| Crystal | Symmetry | System | Method | ΔE_sub [eV] |
|---|---|---|---|---|
| HfNiCuIn | F-43m | Sc substituting for Hf, 1 in 8 | MACE-MPA-0 (machine-learned potential) | -0.3 |